Computed values

When an ordered monolayer of the phosphonic acid C12H11O3P (R-PO(OH)2 → RPO3H* + H*, R = biphenyl-4-yl, H* on a surface anion) on bare rutile TiO2(110) is calculated with r²SCAN+rVV10 on rev-vdW-DF2 geometries (remark: this kind of calculation missed its lab check; sensitive to the slab's thickness; at one density or more, not every molecule is bonded to the surface; at one density or more, protons moved, so the layer isn't quite the equation's product), the grafting density giving the lowest per-molecule energy (of 2.61, 3.49 and 5.23) is 2.61 molecules/nm². We ran BEEF-vdW on rev-vdW-DF2 geometries on an ordered monolayer of the thiol C11H22S (R-SH → RS* + ½ H2, R = undec-10-enyl) on bare NiAl(110) (remark: this kind of calculation missed its lab check) and found that its packing density with the lower energy per molecule (3.46 vs. 4.33) is 3.46 molecules/nm². We ran rev-vdW-DF2 on an ordered monolayer of the aminosilane C16H37NSi (O-H* + R-SiMe2(NMe2) → O-SiMe2R* + HNMe2, R = dodecyl) on Si(111), with one OH on each top Si atom (remark: this kind of calculation missed its lab check; at one density or more, includes a rearrangement of the surface) and found that its grafting density giving the lowest per-molecule energy (of 2.23, 2.61 and 3.13) is 2.61 molecules/nm². We ran rev-vdW-DF2 on an ordered monolayer of the phosphonic acid C12H24F3O3P (R-PO(OH)2 → RPO3H* + ½ H2, R = 12,12,12-trifluorododecyl) on clean Pt(111) single-crystal surface (remark: this kind of calculation missed its lab check; at one density or more, includes a rearrangement of the surface) and found that its grafting density giving the lowest per-molecule energy (of 3.75, 4.28 and 5) is 3.75 molecules/nm². When an ordered monolayer of the sulfonic acid C18H38O3S (R-SO3H → RSO3* + H*, R = octadecyl, H* on a surface anion) on unfunctionalized GaN(10-10) is calculated with rev-vdW-DF2 (remark: this kind of calculation missed its lab check), the grafting density giving the lowest per-molecule energy (of 2.43, 3.04 and 4.06) is 3.04 molecules/nm². We ran r²SCAN+rVV10 on rev-vdW-DF2 geometries on an ordered monolayer of the thiol C12H26S (R-SH → RS* + ½ H2, R = dodecyl) on bare CoSi2(111), ending in a Si-Co-Si trilayer (remark: this kind of calculation missed its lab check) and found that its grafting density giving the lowest per-molecule energy (of 3.28, 4.1 and 5.47) is 4.10 molecules/nm². When an ordered monolayer of the carboxylic acid C7HF5O2 (R-COOH → RCOO* + H*, R = pentafluorophenyl, H* on a surface anion) on unfunctionalized Cu2O(111) is calculated with optB88-vdW on rev-vdW-DF2 geometries (remark: this kind of calculation missed its lab check; a non-stoichiometric surface may be more stable; at one density or more, includes a rearrangement of the surface; at one density or more, protons moved, so the layer isn't quite the equation's product), the packing density with the lower energy per molecule (2.15 vs. 3.23) is 3.23 molecules/nm². We ran r²SCAN+rVV10 on rev-vdW-DF2 geometries on an ordered monolayer of the sulfonic acid C4H10O3S (R-SO3H → RSO3* + ½ H2, R = butyl) on clean Au(111) single-crystal surface (remark: this kind of calculation missed its lab check; without the herringbone reconstruction) and found that its grafting density giving the lowest per-molecule energy (of 3.43, 3.92 and 4.58) is 4.58 molecules/nm². When an ordered monolayer of the silanetriol C2H8O3Si (O-H* + R-Si(OH)3 → O-Si(OH)2R* + H2O, R = ethyl) on 4H-SiC(0001), with one OH on each top Si atom is calculated with r²SCAN+rVV10 on rev-vdW-DF2 geometries (remark: this kind of calculation missed its lab check; on the hexagonally stacked one of this polytype's two terraces; the silanes aren't cross-linked), the grafting density giving the lowest per-molecule energy (of 3.49, 4.07 and 4.88) is 3.49 molecules/nm². When an ordered monolayer of the thiol C6H6S (R-SH → RS* + H*, R = phenyl, H* on a surface anion) on bare rutile GeO2(110) is calculated with rev-vdW-DF2 (remark: this kind of calculation missed its lab check; sensitive to the slab's thickness; at one density or more, not every molecule is bonded to the surface; at one density or more, protons moved, so the layer isn't quite the equation's product), the grafting density giving the lowest per-molecule energy (of 2.8, 3.74 and 4.2) is 2.80 molecules/nm². We ran optB88-vdW on rev-vdW-DF2 geometries on an ordered monolayer of the sulfonic acid C6H6O3S (R-SO3H → RSO3* + H*, R = phenyl, H* on a surface anion) on unfunctionalized MgO(100) (remark: this kind of calculation missed its lab check) and found that its grafting density giving the lowest per-molecule energy (of 3.25, 3.79 and 4.55) is 3.79 molecules/nm². When an ordered monolayer of the carboxylic acid C5H10O2 (R-COOH → RCOO* + ½ H2, R = butyl) on bare θ-TaN(0001), ending in Ta is calculated with optB88-vdW on rev-vdW-DF2 geometries (remark: this kind of calculation missed its lab check; at one density or more, a carboxylate has bent over, and binds through its carbon too), the grafting density giving the lowest per-molecule energy (of 3.84, 4.48 and 5.38) is 3.84 molecules/nm². When an ordered monolayer of the carboxylic acid C13H26O2 (R-COOH → RCOO* + ½ H2, R = dodecyl) on clean Al(111) single-crystal surface is calculated with BEEF-vdW on rev-vdW-DF2 geometries (remark: this kind of calculation missed its lab check), the grafting density giving the lowest per-molecule energy (of 3.63, 4.15 and 4.84) is 4.15 molecules/nm². We ran rev-vdW-DF2 on an ordered monolayer of the sulfonic acid C4H10O3S (R-SO3H → RSO3* + ½ H2, R = butyl) on clean Ta(110) single-crystal surface (remark: this kind of calculation missed its lab check) and found that its grafting density giving the lowest per-molecule energy (of 3.72, 4.35 and 5.21) is 3.72 molecules/nm². When an ordered monolayer of the amine C4H11N (R-NH2 → RNH2*, R = butyl) on bare rutile SnO2(110) is calculated with optB88-vdW on rev-vdW-DF2 geometries (remark: this kind of calculation missed its lab check; sensitive to the slab's thickness; at one density or more, not every molecule is bonded to the surface), the grafting density giving the lowest per-molecule energy (of 2.33, 3.11 and 4.66) is 2.33 molecules/nm². When an ordered monolayer of the amine C8H19N (R-NH2 → RNH2*, R = octyl) on bare Cu(110) is calculated with optB88-vdW on rev-vdW-DF2 geometries (remark: this kind of calculation missed its lab check), the grafting density giving the lowest per-molecule energy (of 3.72, 4.46 and 5.58) is 3.72 molecules/nm². When an ordered monolayer of the sulfonic acid C12H26O3S (R-SO3H → RSO3* + H*, R = dodecyl, H* on a surface anion) on unfunctionalized AlN(10-10) is calculated with BEEF-vdW on rev-vdW-DF2 geometries (remark: this kind of calculation missed its lab check), the grafting density giving the lowest per-molecule energy (of 2.59, 3.24 and 4.32) is 3.24 molecules/nm². We ran rev-vdW-DF2 on an ordered monolayer of the alkyne C8H6 (R-C≡CH → RCC* + ½ H2, R = phenyl) on clean Ni(111) single-crystal surface (remark: this kind of calculation missed its lab check) and found that its grafting density giving the lowest per-molecule energy (of 3.21, 3.85 and 4.81) is 3.85 molecules/nm². We ran BEEF-vdW on rev-vdW-DF2 geometries on an ordered monolayer of the carboxylic acid C5H10O2 (R-COOH → RCOO* + ½ H2, R = butyl) on clean Ti(0001) single-crystal surface (remark: this kind of calculation missed its lab check; r2SCAN+rVV10's magnetism here may be an artefact; at one density or more, a carboxylate has bent over, and binds through its carbon too; at one density or more, without spin, though the layer may be magnetic) and found that its grafting density giving the lowest per-molecule energy (of 3.85, 4.49 and 5.39) is 3.85 molecules/nm². We ran rev-vdW-DF2 on an ordered monolayer of the carboxylic acid C19H38O2 (R-COOH → RCOO* + ½ H2, R = octadecyl) on bare Nb(110) (remark: this kind of calculation missed its lab check; at one density or more, a carboxylate has bent over, and binds through its carbon too) and found that its grafting density giving the lowest per-molecule energy (of 3.72, 4.34 and 5.21) is 3.72 molecules/nm². We ran r²SCAN+rVV10 on rev-vdW-DF2 geometries on an ordered monolayer of the carboxylic acid C9H18O2 (R-COOH → RCOO* + H*, R = octyl, H* on a surface anion) on bare hexagonal La2O3(0001) (remark: this kind of calculation missed its lab check; at one density or more, includes a rearrangement of the surface) and found that its grafting density giving the lowest per-molecule energy (of 2.99, 3.74 and 4.99) is 3.74 molecules/nm². When an ordered monolayer of the carboxylic acid C19H38O2 (R-COOH → RCOO* + ½ H2, R = octadecyl) on clean Pd(111) single-crystal surface is calculated with BEEF-vdW on rev-vdW-DF2 geometries (remark: this kind of calculation missed its lab check; r2SCAN+rVV10's magnetism here may be an artefact), the grafting density giving the lowest per-molecule energy (of 3.81, 4.36 and 5.09) is 3.81 molecules/nm². When an ordered monolayer of the thiol C6HF5S (R-SH → RS* + ½ H2, R = pentafluorophenyl) on clean Ir(111) single-crystal surface is calculated with BEEF-vdW on rev-vdW-DF2 geometries (remark: this kind of calculation missed its lab check; at one density or more, a ring has leant over, and binds through its carbons), the grafting density giving the lowest per-molecule energy (of 2.62, 3.14 and 3.93) is 3.93 molecules/nm². We ran rev-vdW-DF2 on an ordered monolayer of the phosphonic acid C10H6F17O3P (R-PO(OH)2 → RPO3H* + H*, R = 1H,1H,2H,2H-perfluorodecyl, H* on a surface anion) on bare tetragonal SrTiO3(001), TiO2-ended (remark: this kind of calculation missed its lab check) and found that its grafting density giving the lowest per-molecule energy (of 1.65, 2.2 and 3.3) is 1.65 molecules/nm². We ran optB88-vdW on rev-vdW-DF2 geometries on an ordered monolayer of the phosphonic acid C7H9O3P (R-PO(OH)2 → RPO3H* + ½ H2, R = benzyl) on clean Mo(110) single-crystal surface (remark: this kind of calculation missed its lab check) and found that its grafting density giving the lowest per-molecule energy (of 3.58, 4.09 and 4.77) is 4.09 molecules/nm². When an ordered monolayer of the alcohol C10H5F17O (R-OH → RO* + ½ H2, R = 1H,1H,2H,2H-perfluorodecyl) on clean Co(0001) single-crystal surface is calculated with rev-vdW-DF2 (remark: this kind of calculation missed its lab check), the grafting density giving the lowest per-molecule energy (of 2.72, 3.17 and 3.81) is 3.17 molecules/nm². We ran optB88-vdW on rev-vdW-DF2 geometries on an ordered monolayer of the carboxylic acid C19H38O2 (R-COOH → RCOO* + ½ H2, R = octadecyl) on bare WC(0001), ending in W (remark: this kind of calculation missed its lab check; at one density or more, a carboxylate has bent over, and binds through its carbon too) and found that its grafting density giving the lowest per-molecule energy (of 3.9, 4.55 and 5.47) is 5.47 molecules/nm². When an ordered monolayer of the carboxylic acid C9H18O2 (R-COOH → RCOO* + ½ H2, R = octyl) on bare Ru(10-10) is calculated with BEEF-vdW on rev-vdW-DF2 geometries (remark: this kind of calculation missed its lab check), the packing density with the lower energy per molecule (3.49 vs. 4.36) is 4.36 molecules/nm². We ran r²SCAN+rVV10 on rev-vdW-DF2 geometries on an ordered monolayer of the thiol C11H24OS (R-SH → RS* + ½ H2, R = 11-hydroxyundecyl) on clean Ag(111) single-crystal surface (remark: this kind of calculation missed its lab check; without the metal adatoms that real thiolates bind) and found that its grafting density giving the lowest per-molecule energy (of 3.97, 4.63 and 5.56) is 3.97 molecules/nm². We ran r²SCAN+rVV10 on rev-vdW-DF2 geometries on an ordered monolayer of the thiol C6H6S (R-SH → RS* + ½ H2, R = phenyl) on clean Re(0001) single-crystal surface (remark: this kind of calculation missed its lab check; at one density or more, a ring has leant over, and binds through its carbons) and found that its grafting density giving the lowest per-molecule energy (of 3.81, 4.36 and 5.08) is 3.81 molecules/nm². When an ordered monolayer of the amine C18H39N (R-NH2 → RNH2*, R = octadecyl) on bare Rh(111) is calculated with r²SCAN+rVV10 on rev-vdW-DF2 geometries (remark: this kind of calculation missed its lab check), the grafting density giving the lowest per-molecule energy (of 4.02, 4.6 and 5.36) is 4.02 molecules/nm². When an ordered monolayer of the carboxylic acid C3H6O2 (R-COOH → RCOO* + ½ H2, R = ethyl) on clean W(110) single-crystal surface is calculated with rev-vdW-DF2 (remark: this kind of calculation missed its lab check; at one density or more, a carboxylate has bent over, and binds through its carbon too), the grafting density giving the lowest per-molecule energy (of 3.54, 4.04 and 4.72) is 3.54 molecules/nm².